Computed values

Calculations on the gas-phase formation of TiH2Cl2 and HCl from TiHCl3 and H2 by protonolysis with ωB97X-D3(BJ) yield a Ti-H bond length in the first product (bond formed by the reaction) of 1.67 Å, a Mayer bond order of the new Ti-H bond in the first product of 0.97, a q_Ti (Hirshfeld, product 1) of 0.48 e, a H-Cl distance (new bond, second product) of 1.28 Å and a MBO of the newly formed H–Cl bond in product 2 of 0.99.